DFT results

U2SeS (space group R-3m) was studied in HSE06, where its calculated band gap equals 0.00 eV.